Calculated properties

Task: estimate the PBEsol result for a Zr-for-Ti substitution (ZrTi) in SrTiF5 (strontium titanium fluoride) [C2/c] (on 1 of 4 sublattice sites).
Answer: ΔE_sub -0.24 eV

Q: What does PET-OMat-S (machine-learned potential) give for a Pb-for-In substitution (PbIn) in Hf2Ir2Co2InGa [P-4m2] (on 1 of 4 sublattice sites)?
A: The ΔE_sub is 1.29 eV.

Q: What does r2SCAN give for a Lu-for-Y substitution (LuY) in SrY2O4 (strontium yttrium oxide) [Fd-3m] (on 1 of 8 sublattice sites)?
A: The ΔE_sub is 0.04 eV.

Q: What does r2SCAN give for a B-for-C substitution (BC) (site 2 of 5) in SnSi4C5 [Cm] (on 1 of 15 sublattice sites)?
A: The ΔE_sub is 1.75 eV.

Task: estimate the rev-vdW-DF2 result for a N-for-S substitution (NS) (site 1 of 3) in Sc2Sb2S3Se3 [R3m] (on 1 of 12 sublattice sites) (remark: doubtful).
Answer: ΔE_sub 2.44 eV

Task: estimate the TM result for Zr substituting for Ca in CaF2 [Fm-3m] (1 in 8) (remark: doubtful: it includes the strain energy of another functional's geometry).
Answer: ΔE_sub 4.05 eV

Task: estimate the PBEsol result for an Y-for-Sc substitution (YSc) (site 4 of 4) in Sc4GaAl3N8 (scandium gallium aluminum nitride) [Cm] (on 1 of 8 sublattice sites).
Answer: ΔE_sub 0.82 eV

Q: What does BEEF-vdW give for a Si-for-vanadium substitution (Si_{V}) in A15 V3Pd (on 1 of 24 sublattice sites) (remark: doubtful: it includes the strain energy of another functional's geometry)?
A: The ΔE_sub is -0.83 eV.

Task: estimate the PBEsol result for a Ge-for-C substitution (GeC) (next to 6 Cr) in TaCrGaC (tantalum chromium gallium carbide) [P-3m1] (on 1 of 8 sublattice sites).
Answer: ΔE_sub 2.57 eV

Q: What does HSE06 give for an As-for-Cu substitution (AsCu) in auricupride (AuCu3) (on 1 of 24 sublattice sites)?
A: The ΔE_sub is 0.56 eV.

Task: estimate the HSE06+D3(BJ) result for a S-for-Se substitution (SSe) (site 8 of 8) in In5Ga3Se8 (indium gallium selenide) [Pm] (on 1 of 16 sublattice sites) (remark: doubtful: it includes the strain energy of another functional's geometry).
Answer: ΔE_sub -0.28 eV

Task: estimate the PET-OMAD-S (machine-learned potential) result for a Hf-for-Nb substitution (HfNb) in NbW2 intermetallic [Fd-3m] (on 1 of 8 sublattice sites).
Answer: ΔE_sub -0.63 eV

Q: What does r2SCAN give for a Zr-for-Ta substitution (ZrTa) (site 2 of 4) in Ta4WTiC6 (tantalum tungsten titanium carbide) [P3m1] (on 1 of 16 sublattice sites)?
A: The ΔE_sub is -0.52 eV.

Q: What does HSE06+D3(BJ) give for an I-for-S substitution (IS) (site 1 of 3) in MoSTe [P3m1] (on 1 of 12 sublattice sites) (remark: doubtful: it includes the strain energy of another functional's geometry)?
A: The ΔE_sub is 1.80 eV.

Task: estimate the HSE06 result for Ti substituting for Sc in YSc2InN [P2/m] (1 in 12) (remark: doubtful: it includes the strain energy of another functional's geometry).
Answer: ΔE_sub 1.05 eV

Q: What does PBEsol give for Ge substituting for Al in YAlC [Cmcm] (1 in 12) (remark: doubtful)?
A: The ΔE_sub is 0.52 eV.